formula; case; theory; remark; minimum segregation energy over all sites, relative to the most stable bulk Cu site (negative if bound) [eV]
B at the Σ5 (210)[001] symmetric tilt grain boundary in fcc Cu; 1.17 solute atoms per nm²; RPBE; the same calculation in r2SCAN missed its lab check; -1.25